Calculated properties

Task: estimate the r2SCAN+rVV10 result for the reaction Sc-O + H2O → Sc-OH + H-O of one molecule with one Sc-O bond in amorphous phase of Sc2O3 (at one 2.02 Å bond picked for a low transition state, with the attacked Sc bonded to 6 O, and the leaving O to 3 Sc at angles of 98° and 123° to the bond) (remark: this method missed its lab check on reaction energies; a learned potential made the glass; other bonds change too; the search is unsure in glasses with a metal; the attacked bond doesn't fully break).
Answer: change in Gibbs free energy on reaction at 1 bar per gaseous species and 25 °C -0.17 eV, change in Gibbs free energy on reaction at 1 bar per gaseous species and 400 °C 0.49 eV and change in Gibbs free energy on reaction at 1 bar per gaseous species and 900 °C 1.33 eV

Q: What does PBEsol give for layered hexagonal Al0.75Sc0.25N, held flat, with Si substituted on 6.25% of cation sites and 2.08% of cation sites left vacant for charge compensation (stress-free, one quasi-random Al32Sc12Si3N48 cell) (remark: not checked against measurements)?
A: The unit-cell edge length a is 3.388 angstrom and the lattice constant c is 4.245 angstrom.

Task: estimate the ωB97X-D3(BJ) result for the gas-phase reaction HfCpCl3 + cyclo[OSiH2OSiH2] → Hf(OSiH2OSiH2Cl)CpCl2 (second reactant: a molecular model of a siloxane ring of two Si; surface modeled: silica).
Answer: 298 K reaction entropy at 1 bar -156.7 J/(mol K) and ZPE contribution to the enthalpy of reaction 2.9 kJ/mol

Task: estimate the r2SCAN on HSE06 geometries result for a v_O center in monoclinic zirconium(IV) oxide [No. 14] (charge -1, spin 1/2, on the O site with 4 Zr at a mean 2.21 Å, about C1 symmetry, nucleus: Zr with 6 O at 2.07 to 2.26 Å, 3.43 Å from the atom with the most spin).
Answer: N↑ − N↓ in the atom's Voronoi cell 0.079 electrons

Task: estimate the r²SCAN result for Re on Si's site in alpha-quartz SiO2 [P3221] (in its lowest form at each charge) (remark: not checked against measurements).
Answer: trace of the relaxation volume tensor for q = +2, E_F at the VBM 0.0 Å³ and relaxation volume ΔV_rel of the +2 charge state, Fermi energy at the conduction band edge 29.8 Å³

Q: What does RPBE-D3(0) on r2SCAN+rVV10 geometries give for one He atom on free-standing graphene with a six-atom hole (one ring) whose 6 rim atoms each carry one H (remark: r2SCAN+rVV10 missed its lab check on the few such cases measured)?
A: The energy of physisorption (negative if energetically favourable) is -0.036 eV.

Q: What does PBEsol give for the polar Pca2₁ phase of Hf0.5Zr0.5O2 with 6.25 cat.% Cr and compensating vacancies on 1.56% of O sites (stress-free, one quasi-random Hf15Zr15Cr2O63 cell, single domain, axis 1 the long one and 3 along the polarization as counted from fluorite) (remark: not checked against measurements)?
A: The e33 is -1.50 C/m2, the e31 is -1.24 C/m2, the e32 is -1.33 C/m2, the e15 is -0.19 C/m2 and the e24 is 0.64 C/m2.

Q: What does HSE06-D3(BJ)//r2SCAN+rVV10 give for the reaction Al(acac)2* + F* + Sn(acac)2(g) → Al(acac)3* + SnF(acac)(g) at a top Al atom (originally bonded to 2 O and 2 F) on amorphous Al2O3 (7.2 F nm⁻²) (1.11 nm² cell) (remark: not checked against measurements; a state may be metastable; crowded by its periodic images; one patch of a glass that a learned potential made; the surface is metastable, as it has a lower form)?
A: The reaction energy ΔE for taking up the ligand is 0.28 eV.